DFT results

Calculations on a Pca2_1 Hf₀.₅Zr₀.₅O₂(001) ferroelectric capacitor with IrAl(110) top and bottom electrodes in short circuit (8 cation planes thick, ordered alloy, CsCl-type IrAl strained to fit the film, abrupt single-domain model, polarization counted from cubic fluorite, at the interface that the polarization points toward) with r2SCAN+rVV10 (remark: not checked against measurements) yield a number of contacts per unit area between film Zr and electrode Ir atoms of 7.6 per nm², a shortest contact distance between film Zr and electrode Ir atoms of 2.76 Å, an average Zr–Ir contact length (Zr in the film, Ir in the electrode) of 3.16 Å, a number of contacts per unit area between film Hf and electrode Ir atoms of 5.0 per nm², a shortest contact distance between film Hf and electrode Ir atoms of 2.84 Å and an average Hf–Ir contact length (Hf in the film, Ir in the electrode) of 2.99 Å.